Computed values

formula; space group; theory; average nearest-neighbor distance at the 6-coordinate Lu site [angstrom]
Lu4SnTe4; C2/m, #12; r2SCAN meta-GGA; 3.040
Lu3S4; C2/m, #12; r2SCAN meta-GGA; 2.682